First-principles data

crystal; symmetry; case; theory; remark; result; observed
gadolinium oxytelluride; I4/mmm; -; r2SCAN; -; maximum atom-resolved spin moment 6.754 μ_B; -
O4 W1 Y1; C2/c; (010) surface plane, 10.9 Å thick; SG4; doubtful: it includes the strain energy of another functional's geometry; γ_surf 0.8 J/m^2; -
Ga4 S1 Se3; Cm; two-dimensional (2D) nanosheet, 2L; r2SCAN+D3(BJ); doubtful; electron effective mass m* 0.33 m₀; -
At2 Cd1; R-3m; two-dimensional (2D) nanosheet, 4L; HSE06+D3; -; electron effective mass m* 0.16 m₀; -
Pd1 Pt3 Sb4 Sr2; P-4m2; neutral Pd-on-Sb antisite defect (site 3 of 3), 30 atoms/cell; r2SCAN; -; DOS within ~0.4 eV of E_F 0.443 states/eV per atom; -
Na2MnTeO6; R3; V substituting for Mn, 1 in 4; HSE06; doubtful; calculated largest gap near E_F 3.073 eV; -
Al5 As3 Sb2; R3m; -; SOGGA; -; "calculated largest gap near E_F 0.543 eV; calculated gap between the highest occupied and lowest unoccupied levels 0.543 eV"; -
As2 In5 N2 Sb1; Cm; (010) surface plane, 4.0 Å thick; PBEsol; -; ionization energy 5.2 eV; -
gallium monophosphide; P42/mnm; (001) surface plane, 7.7 Å thick; HSE12s; doubtful: it includes the strain energy of another functional's geometry; γ_surf 0.8 J/m^2; GaP (F-43m): surface energy 0.94 J/m² ((110) face, fracture energy, fracture experiments)
Ir2CoZn; I-4m2; -; PBEsol; -; Debye temperature Θ_D from the average sound velocity 382.0 K; -
orthorhombic silicon diphosphide; Pnma; two-dimensional (2D) nanosheet, 3L; r2SCAN+rVV10; doubtful; electron effective mass m* 0.25 m₀; -
Cd1 Hg1 Se4 Zn2; Pm; -; r2SCAN; -; "unit cell dimension a 6.908 Å; unit cell dimension b 4.159 Å; c lattice constant 7.193 Å"; -
Al1 Ga3 In4 S6 Se2; -; two-dimensional (2D) nanosheet; HSE06@PBE; -; CBM depth below vacuum 3.9 eV; -
Mn2Bi3; -; (0001) film, about 9 Å thick; PBEsol+DMFT; -; "maximum long-time d-shell magnetic moment in the paramagnetic phase 3.829 μ_B; instantaneous d-shell moment (maximum over sites) 3.902 μ_B"; -
Ag2 Al1 Ca1 S4; I-42m; neutral Al vacancy, 32 atoms/cell; LDA; -; DOS within ~0.4 eV of E_F 0.363 states/eV per atom; -
Pd2 Ta1; Immm; Ga incorporated on the Pd sublattice, 1/18 substitution; HSE06; doubtful: it includes the strain energy of another functional's geometry; substitution energy E_sub 0.1 eV; -
ScPtSn; P63mc; (11-20) surface, 9.0 Å film; r2SCAN; -; calculated bandgap energy 0.0 eV; -
Ba5Ta4O15; P-3m1; Na substituting for Ta (3-fold site), 1 in 4; SOGGA; -; "M_tot per cell 4.004 μ_B; maximum atom-resolved spin moment 0.901 μ_B"; -
Ge1 S2 Se2 Sn1; P21/m; two-dimensional (2D) nanosheet, 3L; HISS; doubtful; ionization energy 7.0 eV; -
VSnPt2Se8; C2/m; -; LDA; -; calculated bandgap energy 0.0 eV; -
As1 B3 N1 P1; Cm; neutral B-on-As antisite defect, 24 atoms/cell; HISS; -; DOS within ~0.4 eV of E_F 0.069 states/eV per atom; -
In8 S3 Se3 Te2; -; neutral Te vacancy (site 2 of 2) in a sheet, 32 atoms/cell; HSE06; doubtful; CBM depth below vacuum 4.6 eV; -
MnCo5Ga4; P4/mmm; (110) surface, 6.0 Å film; PBEsol; -; γ_surf 2.0 J/m^2; -
Ru1 Sn2; I4/mcm; W incorporated on the Sn sublattice, 1/16 substitution; optB88-vdW; -; DOS within ~0.4 eV of E_F 0.596 states/eV per atom; -
Ni2 Pd3 Ru1; P2/m; -; r2SCAN; -; incompressibility 215 GPa; -
PoBiBr; P3m1; sheet, 1 layer; PET-MAD-S 1.6+D3(BJ) (machine-learned potential); -; cleavage energy E_cl 0.3 J/m^2; -
Ca2AlNbO6; P21/c; (010) surface, 8.1 Å film; HSE06; -; ionization energy 6.8 eV; -
lithium niobite; P63/mmc; -; r2SCAN0; doubtful; calculated largest gap near E_F 3.303 eV; -
Cl3 Rh1 Te6; R-3c; neutral Te vacancy, relative to the pure elements, supercell of 40 atoms; r2SCAN+rVV10; -; defect formation energy 1.3 eV; -
C2 Hf5 N4 Ti1; P-3m1; -; r2SCAN; -; "unit cell dimension a 3.200 Å; c lattice constant 15.63 Å"; -
Zr3CoAl3Sn2; P-62m; -; r2SCAN; -; net magnetic moment μ 0.2 μB/atom; -
Bi4 Eu1 Mg2 Sr1; Cmcm; -; WC; -; maximum atom-resolved spin moment 6.744 μ_B; -